When Si: silicon with 2 O and 1 H added, in charge state −1, structure 291cc4 is calculated with PBEsol, the energy from the start is -0.88 eV.